formula, symmetry, system, theory, remark, result
gas-phase reaction SeH(NEtMe) → Se + HNEtMe, -, -, PBE0-D3(BJ), -, "imaginary frequency of the transition state (absolute value) 1486 1/cm; transition-state Se-H bond length (bond being broken) 1.570 Å; transition-state Se-N bond length (bond being broken) 1.990 Å; interatomic distance between nitrogen and hydrogen in the transition state, for the bond that forms 1.436 Å"
monoclinic (P21/c) Hf0.5Zr0.5O2 with Sr on 3.12% of the cation sites and compensating vacancies on 1.56% of the O sites, -, "stress-free, one quasi-random Zr16Hf15SrO63 cell", r2SCAN+rVV10, -, crystal density 7.779 g/cm^3; effective polar-mode frequency 341 1/cm
β-Si3N4, No. 176, "point defect H_{i}, charge +1, atom: N with 1 H at 1.08 Å and 3 Si at 1.83 Å, 1.1 Å from the defect", DFT (r2SCAN), -, N Bader charge q (ground state) -2.13 e; defect-induced change in the Bader charge on nitrogen 0.18 e
HfO2, No. 29, "point defect Lu_{Hf}, total spin moment of 1 μB in the 0 charge state and 0 μB in the -1 charge state", HISS, the same atoms are lower as another defect, offset ΔQ of the potential energy curve minima for charge states 0 and -1 3.51 amu^½ Å; largest single-atom relaxation between charge states 0 and -1 0.16 Å
reaction Ru(MeCp)2(g) + 24 H2O(g) → Ru(s) + 12 CO2(g) + 31 H2(g), -, -, optB88-vdW//rev-vdW-DF2, "this method missed its lab check, putting depositions too far uphill", "electronic energy change of the reaction, ΔE 9.58 eV; free energy change of the reaction at 200 °C, 1 bar of each gas -4.92 eV; free energy change of the reaction at 300 °C, 1 bar of each gas -6.82 eV; free energy change of the reaction at 400 °C, 1 bar of each gas -8.79 eV"
"clean strained Si(001)-(2×1), ε∥ = +1.5%", -, "reaction As (adatom) + Si (top layer) → As (top layer) + Si (adatom) (incorporation of an adatom), surface supercell of 2.44 nm²", rev-vdW-DF2//r2SCAN+rVV10, not checked against measurements, incorporation energy (negative if favorable) -0.31 eV
gas-phase reaction Mo(CO)5 + B(OH)(OSiH3)2 → MoH(OB(OSiH3)2)(CO)5, -, second reactant: a molecular model of boron's hydroxyl; surface modeled: silica, PBE0-D3(BJ)//ωB97X-D3(BJ), not checked against measurements; the product's new H bridges the metal and a ligand's carbon, molar reaction enthalpy ΔrH at T = 298 K 32.7 kJ mol⁻¹
diamond cubic Si, No. 227, "Se_{Si}–v_{Si} center, charge 0, spin 1, about C3v symmetry, nucleus: Si with 4 Si at 2.36 to 2.37 Å, 3.99 Å from the atom with the most spin, mean of 6 alike", hybrid DFT (HSE06), the ground state is unsure; the isotropic part lacks core polarization, ²⁹Si a_iso -12.4 MHz; ²⁹Si dipolar hyperfine coupling T (A∥ = a_iso + 2T) -2.03 MHz
loss of one Al atom from Al(NH2) to give NH2 in the gas phase, -, -, PBE0-D3(BJ)//ωB97X-D3(BJ), not checked against measurements, D_0 4.21 eV
gaseous Mo(tBu)F5, -, -, PBE0-D3(BJ), -, "permanent dipole moment 3.98 D; HOMO level -8.27 eV; theoretical ΔE_HOMO-LUMO 3.96 eV; zero-point energy (ZPE) 351.4 kJ mol⁻¹; standard absolute molar entropy, 298 K 463 J/(mol K); wavenumber of the strongest IR-active mode in the harmonic approximation 724 1/cm"
amorphous indium gallium zinc oxide with an atomic ratio of In:Ga:Zn = 2:1:1, -, "In atom (bonded to 6 O; 2.60 Å from the defect) at interstitial H (charge -1; as a hydroxyl; nearest metals In at 2.5 Å, Zn at 2.5 Å, In at 2.6 Å, In at 2.6 Å and Zn at 2.7 Å)", DFT (r2SCAN), "not checked against measurements; a learned potential made the glass; metals trap two of the electrons, and in HSE06 such forms are almost never as stable as charge +1; without the cell's charged background, about 0.2 eV higher per unit of positive charge; with the core hole its sign may differ", "In 1s binding energy shift without final-state effects, relative to the In average in the defect-free film -0.21 eV; In 1s binding energy shift without final-state effects, relative to the same atom in the absence of the defect 0.10 eV"
amorphous In-Zn-O with In:Zn = 1:2, -, "O atom (bonded to 1 In and 3 Zn; 3.08 Å from the defect) at interstitial H (charge -1; as a hydroxyl; nearest metals Zn at 2.5 Å, Zn at 2.5 Å, Zn at 2.7 Å, In at 2.9 Å and Zn at 3.1 Å)", HSE06 on r2SCAN geometries, "such values missed their lab check; a learned potential made the glass; it may ionize in a larger cell; metals trap two of the electrons, and in HSE06 such forms are almost never as stable as charge +1; includes a lasting rearrangement of the glass", ¹⁷O C_Q 3.04 MHz
aqueous cleavage of the Si-Si bond of SiH2-SiH2 in the ring SiH2(SiH2)3 (a cluster model of amorphous silicon) by F⁻, -, "1 M etchant, 3 more waters treated explicitly, associative channel", LC-ωPBE-D3(BJ)/SMD//B3LYP-D4, this method missed its lab check; the change with temperature is unreliable, log10(k_Eyring/s⁻¹) per bond at 80 °C with 1 mol/L etchant 2.0
amorphous In-Zn-O with In:Zn = 1:1, -, "O atom (bonded to 3 In and 1 Zn; 3.68 Å from the defect) at interstitial H (charge -1; as a hydroxyl; nearest metals In at 2.6 Å, In at 2.6 Å, Zn at 2.7 Å, In at 2.7 Å and Zn at 2.7 Å)", DFT (r2SCAN), "such values missed their lab check; a learned potential made the glass; the structure isn't a minimum in HSE06; it may ionize in a larger cell; metals trap two of the electrons, and in HSE06 such forms are almost never as stable as charge +1; includes a lasting rearrangement of the glass", ¹⁷O C_Q 2.50 MHz; electric field gradient asymmetry parameter 0.65
clean (0001) surface of cobalt, -, "reaction HfCp(NMe2)3 → Hf(NMe2)3* + C5H5* (HfCp(NMe2)3 = (cyclopentadienyl)tris(dimethylamido)hafnium), lateral cell area 0.84 nm², under 10 Pa of gas", transition-state theory on rev-vdW-DF2//r2SCAN+rVV10, "this method missed its lab check on sticking probabilities; crowded by its periodic images; from a constrained structure, not a true saddle; with estimated vibrations", "log₁₀ of the net reaction rate per surface site (s⁻¹) at 150 °C, side reactions ignored 4.1; log₁₀ of the net reaction rate per surface site (s⁻¹) at 250 °C, side reactions ignored 4.1; log₁₀ of the net reaction rate per surface site (s⁻¹) at 350 °C, side reactions ignored 4.0; log₁₀ of the net reaction rate per surface site (s⁻¹) at 450 °C, side reactions ignored 2.5"
MoF6(ads) on CH3-precovered Mo(110) with a CH3 areal density of 5.3 × 10^14 cm⁻², -, A = 1.12 nm², rev-vdW-DF2, this method missed its lab check on clean surfaces, E_ads (negative if bound) -2.63 eV